reduced-density amorphous InGaZnO4 (ρ = 4.75 g cm⁻³), H atom (neighbours Ga at 1.65 Å (which has 3 O), In at 1.97 Å (4 O); nearest O at 2.59 and 2.74 Å) at an O vacancy holding one H (charge +1; as H on metal; the missing O was bonded to 2 In and 1 Ga; nearest metals Ga at 1.7 Å, In at 2.0 Å, In at 2.4 Å, Ga at 3.3 Å and Zn at 3.8 Å)
functional: r²SCAN
remark: such values missed their lab check, which had only other elements; a learned potential made the glass
C_Q (e²qQ/h) of ²H: 0.082 MHz
asymmetry parameter η of the electric field gradient tensor: 0.03

amorphous In-Ga-Zn oxide (In:Ga:Zn = 2:1:3), H atom (neighbours Zn at 1.74 Å (which has 3 O), In at 1.79 Å (4 O); nearest O at 2.54 and 2.85 Å) at an O vacancy holding one H (charge +1; as H on metal; the missing O was bonded to 2 In and 2 Zn; nearest metals In at 1.9 Å, Zn at 1.9 Å, In at 2.4 Å, Zn at 2.4 Å and Zn at 3.7 Å)
functional: r²SCAN
remark: such values missed their lab check, which had only other elements; a learned potential made the glass
C_Q (e²qQ/h) of ²H: 0.062 MHz
asymmetry parameter η of the electric field gradient tensor: 0.33

a-In–Ga–Zn–O with cation ratio In:Ga:Zn = 4:1:1, H atom (of a hydroxyl; nearest O at 0.973 and 2.50 Å; its O has In at 2.12 Å (which has 6 O), Zn at 2.13 Å (5 O), In at 2.31 Å (6 O)) at interstitial H (charge -1; as a hydroxyl; nearest metals In at 2.5 Å, Zn at 2.6 Å, In at 2.7 Å, In at 2.7 Å and In at 3.0 Å)
functional: r²SCAN
remark: such values missed their lab check, which had only other elements; a learned potential made the glass; it may ionize in a larger cell; metals trap two of the electrons, and in HSE06 such forms are almost never as stable as charge +1
C_Q (e²qQ/h) of ²H: 0.276 MHz
asymmetry parameter η of the electric field gradient tensor: 0.04

amorphous In-Ga-Zn oxide (In:Ga:Zn = 1:2:1), H atom (neighbours Ga at 1.55 Å (which has 3 O); nearest O at 2.72 and 2.84 Å) at an O vacancy holding one H (charge +1; as H on metal; the missing O was bonded to 3 Ga; nearest metals Ga at 1.7 Å, Ga at 2.7 Å, Zn at 3.2 Å, Ga at 3.3 Å and Zn at 3.5 Å)
functional: LAK on r²SCAN geometries
remark: such values missed their lab check, which had only other elements; a learned potential made the glass
C_Q (e²qQ/h) of ²H: 0.081 MHz
asymmetry parameter η of the electric field gradient tensor: 0.04

amorphous InGaO_x (In/Ga = 1/5), H atom (neighbours Ga at 1.53 Å (which has 3 O); nearest O at 2.38 and 2.65 Å) at interstitial H (charge -1; as H on metal; nearest metals Ga at 1.5 Å, Ga at 2.8 Å, Ga at 3.1 Å, Ga at 3.3 Å and In at 3.4 Å)
functional: LAK on r²SCAN geometries
remark: such values missed their lab check, which had only other elements; a learned potential made the glass; usually not the lowest form at this charge
C_Q (e²qQ/h) of ²H: 0.085 MHz
asymmetry parameter η of the electric field gradient tensor: 0.05

amorphous InGaO_x (In/Ga = 1/1), H atom (neighbours Ga at 1.55 Å (which has 3 O), In at 1.92 Å (4 O); nearest O at 2.26 and 2.44 Å) at interstitial H (charge -1; as H on metal; nearest metals Ga at 1.5 Å, In at 1.9 Å, In at 3.1 Å, Ga at 3.2 Å and Ga at 3.2 Å)
functional: r²SCAN
remark: such values missed their lab check, which had only other elements; a learned potential made the glass; usually not the lowest form at this charge
C_Q (e²qQ/h) of ²H: 0.105 MHz
asymmetry parameter η of the electric field gradient tensor: 0.13

a-In–Ga–Zn–O with cation ratio In:Ga:Zn = 2:1:1, H atom (neighbours In at 1.88 Å (which has 5 O), In at 2.07 Å (4 O), Zn at 2.20 Å (3 O); nearest O at 2.42 and 2.49 Å) at an O vacancy holding two H (charge 0; as two H on metals; the missing O was bonded to 2 In and 2 Zn; nearest metals Zn at 2.0 Å, In at 2.1 Å, In at 2.2 Å, Zn at 2.5 Å and Zn at 3.4 Å)
functional: r²SCAN
remark: such values missed their lab check, which had only other elements; a learned potential made the glass
C_Q (e²qQ/h) of ²H: 0.050 MHz
asymmetry parameter η of the electric field gradient tensor: 0.19

amorphous In-Ga-Zn oxide (In:Ga:Zn = 1:3:2), H atom (neighbours Ga at 1.60 Å (which has 3 O); nearest O at 2.59 and 2.65 Å) at an O vacancy holding one H (charge +1; as H on metal; the missing O was bonded to 1 In and 3 Ga; nearest metals Ga at 1.6 Å, Ga at 2.3 Å, In at 2.4 Å, Ga at 2.5 Å and Ga at 3.1 Å)
functional: HSE06 on r²SCAN geometries
remark: such values missed their lab check, which had only other elements; a learned potential made the glass
C_Q (e²qQ/h) of ²H: 0.070 MHz
asymmetry parameter η of the electric field gradient tensor: 0.03